Computed values

Crystal & Symmetry & System & Theory & Remark & Highest optical phonon frequency at Γ [cm⁻¹] \\
\hline
La3CuSnSe7 (lanthanum copper tin selenide) & No. 173 & - & PBEsol & without LO-TO splitting & 256 \\
Au$_6$LiAg & Cmmm, no. 65 & +1.5% uniaxial strain along [010], other dimensions held & r²SCAN & without LO-TO splitting & 262 \\
C15 TaV$_2$ & - & -1.6% biaxial strain in the (111) plane & HSE06 & without LO-TO splitting & 339 \\
MgAgZn$_2$ & I4/mmm, no. 139 & - & PET-MAD-S 1.6 (machine-learned potential) & without LO-TO splitting & 252 \\
Ga3PAs2 & Imm2 & - & PBEsol & without LO-TO splitting & 354 \\
MoCoAl$_2$ & P4/mmm, no. 123 & - & SevenNet-l3i5 (machine-learned potential) & not the ground state; doubtful: it relaxed to a cell whose proportions differ from the given one's by over 8%; without LO-TO splitting & 370 \\
gurimite (Ba$_3$V$_2$O$_8$) & - & -0.5% biaxial strain in the (0001) plane & r²SCAN & without LO-TO splitting & 872 \\
MnNiF6 & R-3 & - & r²SCAN & without LO-TO splitting & 601 \\
Pb4CdS5 & I4 & - & MACE-MPA-0 (machine-learned potential) & without LO-TO splitting & 222 \\
MgAgInSn & Cm & - & PBEsol & without LO-TO splitting & 218 \\
Ba$_3$SrGa$_4$Si$_4$ & P$\bar{6}$m2, no. 187 & - & PBEsol & without LO-TO splitting & 356 \\
Mg$_3$GeS$_4$ & I$\bar{4}$2m, no. 121 & - & PBEsol & without LO-TO splitting & 334 \\
CdMg$_3$S$_3$Se & Pmm2, no. 25 & - & PBEsol+D3(BJ)-ATM & without LO-TO splitting & 385 \\
CaZn$_2$O$_3$ & Immm, no. 71 & - & rigid-ion Morse (force field) & without LO-TO splitting & 698 \\
Cd$_2$Hg$_4$STe$_5$ & P3m1, no. 156 & +0.5% uniaxial strain along [1-100] & PET-MAD-S 1.6 (machine-learned potential) & without LO-TO splitting & 255 \\
Li2Ga2Se3Te & C2 & -2% biaxial strain in the (010) plane & PBEsol & without LO-TO splitting & 354 \\